HSE06 gives PbYb(101) surface (P4/mmm) (8.3 Å film) (remark: doubtful) a DOS within ~0.2 eV of EF of 0.320 states/eV per atom.
r2SCAN+SOC gives RhIn4 (P2/m) a DOS within ~0.4 eV of EF of 0.464 states/eV per atom.
r2SCAN gives InRh2Mg(110) surface (Fm-3m) (4.4 Å film) a theoretical energy band gap of 0.00 eV.
r2SCAN+SOC predicts that a neutral titanium antisite on the hafnium site (Ti_Hf) (site 1 of 4) in ordered Hf0.875Ti0.125C (C2/m) (32-atom cell) has a DOS within ~0.4 eV of EF of 0.129 states/eV per atom.
r2SCAN+SOC gives a neutral Au interstitial in Au2Ag (I41/amd) (24-atom cell, Au-rich) (remark: doubtful: it includes the strain energy of another functional's geometry) a defect formation enthalpy ΔHf of 3.78 eV.
DD-r2SCANH gives bromine incorporated on the phosphorus sublattice (Br_P) in chalcopyrite ZnSiP2 (I-42d) (1 in 16) a theoretical largest spacing between adjacent energy levels near the Fermi level of 0.982 eV and a theoretical HOMO-LUMO gap of 0.659 eV. Measurements on undoped ZnSiP2 (chalcopyrite, I-42d) find a band gap of 2.07 eV (298 K, pseudodirect, possibly indirect).
HSE06 gives Au substituting for Sc (site 1 of 2) in Y3ScO6 (R-3) (1 in 4) (remark: doubtful) a theoretical largest spacing between adjacent energy levels near the Fermi level of 2.417 eV.
vdW-DF3-opt2 predicts that a neutral strontium vacancy defect (Vac_Sr) (site 3 of 3) in Bi2Sr4O (P2_1/m) (28-atom cell, from the pure elements) (remark: doubtful: it includes the strain energy of another functional's geometry) has a defect formation enthalpy ΔHf of 3.18 eV.
HSE06+D3 gives an atomically thin sheet of BaSe2O5 (C2/c) (2 layers) a mean nearest-neighbour (NN) spacing of 1.827 Å, a thickness d from the bottommost to the topmost atom of 9.345 Å and an average interlayer spacing of 5.947 Å.
r2SCAN predicts that VTiAs(101) surface (P4/nmm) (9.5 Å film) has a mean nearest-neighbour (NN) spacing of 2.482 Å, a film thickness t from the outermost nuclear positions of 8.167 Å and a minimum interatomic distance of 2.416 Å.
PBEsol predicts that rhenium incorporated on the manganese sublattice (Re_Mn) in CoFeMn2 (I4/mmm) (1 in 16) (remark: doubtful) has an a of 3.485 Å, a unit cell dimension c of 6.934 Å, a mean dopant-site bond length (CN = 12) of 2.492 Å and a volume change per atom of 3.031 %.
PET-OMat-S (machine-learned potential) predicts that InGa3Sc2N6 (R3) has an elastic modulus C44 of 51.74 GPa, a maximum zone-centre vibrational frequency of the computational cell of 635.2 cm-1, a VRH Poisson's ratio of 0.306, a longitudinal acoustic velocity (polycrystalline average) of 6.606 km s⁻¹, a polycrystalline shear wave velocity of 3.493 km s⁻¹ and a Debye characteristic temperature from elastic data of 488.8 K.